DFT results

Calculations on Zr2CuAu in Pmma with r²SCAN yield an unscreened Drude plasma energy of 4.31 eV, a smallest principal Drude plasma energy ħω_p of 3.91 eV, a lowest-energy plasmon of 13.64 eV, a solar absorptance of an opaque sample of 45 %, a fraction of daylight transmitted by a 10-nm-thick film of 16 % and a width of the hyperbolic region of 0.00 eV.
With r²SCAN, we obtain for La2Rh4PdSn3 in P-4m2 an interband ε$_2$ at 0.5 eV of 54, an interband ε$_2$ at 0.75 eV of 52, an interband ε$_2$ at 1 eV of 41, an interband ε$_2$ at 1.25 eV of 31, an interband ε$_2$ at 1.5 eV of 26 and an interband ε$_2$ at 2 eV of 17.
With HSE, we obtain for Ca$_3$W$_3$N$_5$ in No. 2 a theoretical energy gap including spin-orbit interaction of 0.00 eV.
Calculations on RbAg2AuS2 in C2/m with HSE yield a theoretical bandgap of 2.37 eV.
With r2SCAN+rVV10, we obtain for SrAg$_2$InSe$_4$ in No. 121 (remark: metallic, and in good metals electrons carry most of the heat) a B/G of 2.54, a longitudinal sound velocity v$_L$ of 3.58 km/s, a sound velocity v$_T$ (shear mode) of 1.82 km/s, a mean sound speed of 2.04 km/s, a θ$_D$ of 206 K and a theoretical minimum κ$_L$ of 0.46 W/mK.
With r2SCAN+rVV10, we obtain for Rb$_2$USb$_2$S$_6$ in No. 12 a principal EFG component V$_{zz}$ at the Rb site of -5.42 ×10²¹ V/m², an asymmetry parameter of the electric field gradient at Rb of 0.19, a magnitude of the Rb quadrupole coupling constant of 17.5 MHz, a position of the highest-frequency peak in the rubidium NQR spectrum of 8.79 MHz, a principal EFG component V$_{zz}$ at the Sb site of -2.84 ×10²¹ V/m² and an asymmetry parameter of the electric field gradient at Sb of 0.46.
With r²SCAN, we obtain for AgHf4S8 in R-3m a 450 nm reflectance of 34 %, a 550 nm reflectance of 28 %, a 633 nm reflectance of 23 % and a 650 nm reflectance of 23 %.
Calculations on PrGeSi in No. 74 with r²SCAN yield a Re ε$_r$ at 633 nm wavelength of -7.5 and an imaginary part of the dielectric function at 633 nm of 19.
With r2SCAN + spin-orbit coupling, we obtain for cubic perovskite SrSiO$_3$ a depth of the split-off band below the valence-band maximum of 0.019 eV, a valence-band spin splitting Δ$_v$ of 0.00 meV, a linear spin-splitting coefficient for holes of 0.00 eV Å, a conduction-electron spin splitting of 0.00 meV and a SOC-induced spin-splitting parameter α (conduction band) of 0.00 eV Å.
Calculations on V$_5$O$_{12}$ in No. 14 with r2SCAN+U yield a VB effective density of states at 300 K of 5.1e+20 cm⁻³, a ΔE to next VB (same spin) of 0.00 eV and an energy separation between the spin-up and spin-down valence-band maxima of 1.29 eV.
Calculations on LaCo2Ga5 in Immm with r²SCAN yield a magnitude of the Co quadrupole coupling constant of 9.64 MHz and a position of the highest-frequency peak in the cobalt NQR spectrum of 1.93 MHz.
With r2SCAN+U, we obtain for AuU(PO4)2 in C2/m a m$_e$* along a of 2.5 m₀ and an electron effective mass along b of 6.3 m₀.
With r2SCAN+rVV10, we obtain for Rb$_2$Cu$_2$VTe$_4$ in No. 21 a per-atom electron population of the occupied Rb(4p) states of 6.0, a mean energy of the filled rubidium 4p states measured from the Fermi level of -12.01 eV, a per-atom electron population of the occupied Cu(3d) states of 9.8, a mean energy of the filled copper 3d states measured from the Fermi level of -2.67 eV, a per-atom electron population of the occupied V(3d) states of 3.9 and a mean energy of the filled vanadium 3d states measured from the Fermi level of -1.94 eV.
With r2SCAN shifted to the HSE06 gap, we obtain for NaCa$_2$C$_3$H in No. 127 a real part of the refractive index at 589 nm with the electric field perpendicular to c of 2.74 and a c-axis refractive index at 589 nm of 2.48.
With r²SCAN, we obtain for ScHfSe$_3$ in No. 12 a magnitude of the Hf quadrupole coupling constant of 481 MHz and a position of the highest-frequency peak in the hafnium NQR spectrum of 102 MHz.
With r2SCAN+rVV10, we obtain for S₃SrTe in P2₁/m a shortest Te–S bond length of 2.36 Å and a shortest Sr–S bond length of 2.97 Å.
With r²SCAN, we obtain for BaNiAuP in No. 129 a density of electronic states at ε$_F$ of 0.60 per eV per atom.
Calculations on ZrPt$_2$Cu in No. 123 with r²SCAN yield an interband ε$_2$ at 0.5 eV of 2.4, an interband ε$_2$ at 0.75 eV of 8.1, an interband ε$_2$ at 1 eV of 9.8, an interband ε$_2$ at 1.25 eV of 14, an interband ε$_2$ at 1.5 eV of 18 and an interband ε$_2$ at 2 eV of 24.
Calculations on ScPtZn$_2$ in No. 225 with r²SCAN yield a density of electronic states at ε$_F$ of 0.32 per eV per atom.
Calculations on Ba$_2$RhAgGa in No. 129 with r²SCAN yield a B$_0$ of 23 GPa.
Calculations on Lu$_2$Au$_2$Sn in No. 136 with r²SCAN yield a volume-normalized absorption cross section of a small nanosphere in water (400–700 nm) of 16 μm²/μm³ and a volume-normalized absorption cross section of a small nanosphere in water (700–1350 nm) of 3.5 μm²/μm³.
Calculations on Bi$_2$NiGaO$_6$ in No. 146 with r2SCAN+U yield a per-atom electron population of the occupied Ga(4s) states of 0.5, an occupied Ga 4s band center relative to the valence band maximum of -6.22 eV, a per-atom electron population of the occupied Ga(4p) states of 0.7, an occupied Ga 4p band center relative to the valence band maximum of -4.32 eV, a per-atom electron population of the occupied O(2p) states of 5.0 and an occupied O 2p band center relative to the valence band maximum of -2.92 eV.
With r²SCAN, we obtain for CaAg$_2$(CO$_3$)$_2$ in No. 148 a r2SCAN E$_g$ w/o SOC of 2.00 eV.
Calculations on Ti5Si2Te2 in Cmce with r²SCAN yield an ω$_p$ of 1.27 eV, an RMS Fermi velocity of 1.67 ×10⁵ m/s, a λ × ρ$_0$ of 56.7 ×10⁻¹⁶ Ω m², a plasma frequency along the direction where it is lowest of 1.13 eV, a maximum plasma frequency of 1.43 eV and a ρλ along the most favorable axis of 47.6 ×10⁻¹⁶ Ω m².
With r²SCAN, we obtain for Gd$_{11}$Y$_5$O$_{24}$ in No. 5 a ∂E$_g$/∂p of 13.5 meV/GPa, a theoretical V(dE_g/dV) of -1.94 eV, a theoretical direct band gap deformation potential ∂E$_g$,dir/∂ln V of -2.19 eV, a d ln M/d ln V of 0.02 and a modulus of hydrostatic compression of 143 GPa.
Calculations on CaMn$_6$P$_4$ in No. 187 with r²SCAN yield a magnetic moment per atom of 0.04 μB per atom.
With r2SCAN+rVV10, we obtain for RbLiMnTe2 in I-4m2 an average Bader volume of Rb of 29.8 Å^3, an average Bader volume of Li of 3.7 Å^3, an average Bader volume of Mn of 17.0 Å^3 and an average Bader volume of Te of 50.0 Å^3.
With r2SCAN shifted to the HSE06 gap, we obtain for Ag$_3$Mg(AsO$_4$)$_2$ in No. 1 a theoretical absorption threshold measured from the band-gap energy of 0.02 eV, a direct optical absorption onset E$_{onset}$ at 10 μm⁻¹ of 1.48 eV, an α$_{dir}$(589 nm) of 6.9 per μm and a photovoltaic efficiency limit of a 0.5 μm film from direct optical transitions of 32.6 %.
With r²SCAN, we obtain for CaScPt$_2$Ga$_2$ in No. 164 a theoretical bandgap of 0.00 eV.
Calculations on MgPd$_6$Bi in No. 123 with r²SCAN yield a 450 nm reflectance of 61 %, a 550 nm reflectance of 62 %, a 633 nm reflectance of 63 % and a 650 nm reflectance of 63 %.
With r2SCAN+rVV10, we obtain for RuMo$_2$Te$_4$ in No. 1 a per-atom electron population of the occupied Te(5p) states of 4.1 and an occupied Te 5p band center relative to the valence band maximum of -3.23 eV.
With r²SCAN, we obtain for Hf$_4$GaSi$_3$ in No. 25 a 450 nm reflectance of 45 %, a 550 nm reflectance of 48 %, a 633 nm reflectance of 50 % and a 650 nm reflectance of 50 %.